According to BLYP, a sheet of TaS2 has a WF of 4.83 eV.
According to PBEsol, a two-dimensional structure of Ge2MnS4 (remark: doubtful) has a WF of 5.66 eV.